{"formula": "Rh6CrReAs8", "sg": "Cm, No. 8", "xc": "PET-OMat-S (machine-learned potential)", "Voigt–Reuss–Hill shear modulus [GPa]": 58.12, "Young's modulus E in the Hill approximation [GPa]": 153.6, "largest normal-mode wavenumber at the simulation cell's Brillouin-zone center [1/cm]": 274.0, "enthalpy of mixing ΔH_mix from the Pm end members Rh3ReAs4 and Rh3CrAs4 [meV atom⁻¹]": -3.424, "Hill-averaged Poisson ratio": 0.321, "polycrystalline longitudinal elastic wave velocity v_l [km s⁻¹]": 4.818}
{"formula": "Gd2Co2BC3", "sg": "P1, No. 1", "xc": "PET-OMat-S (machine-learned potential)", "Voigt–Reuss–Hill shear modulus [GPa]": 70.30, "Young's modulus E in the Hill approximation [GPa]": 182.6, "largest normal-mode wavenumber at the simulation cell's Brillouin-zone center [1/cm]": 1257, "enthalpy of mixing ΔH_mix from the Cc end members GdCoC2 and GdCoB2 [meV atom⁻¹]": -16.03, "Hill-averaged Poisson ratio": 0.298, "polycrystalline longitudinal elastic wave velocity v_l [km s⁻¹]": 5.611}
{"formula": "Ca2Pb3As3O12Cl", "sg": "P63/m", "xc": "DFT-PBEsol", "Voigt–Reuss–Hill shear modulus [GPa]": 29.18, "Young's modulus E in the Hill approximation [GPa]": 76.08, "C11 [GPa]": 94.72, "C12 [GPa]": 34.44, "C13 [GPa]": 52.21, "C33 [GPa]": 128.5}
{"formula": "CsKO8BrCl", "sg": "R3m, No. 160", "xc": "DFT-HSE06", "Voigt–Reuss–Hill shear modulus [GPa]": 4.63, "Young's modulus E in the Hill approximation [GPa]": 12.40, "enthalpy of mixing ΔH_mix from the R-3m end members CsKO8Cl2 and CsKO8Br2 [meV atom⁻¹]": 1.261, "Hill-averaged Poisson ratio": 0.340, "polycrystalline longitudinal elastic wave velocity v_l [km s⁻¹]": 2.495, "transverse elastic wave velocity in the polycrystal [km s⁻¹]": 1.228}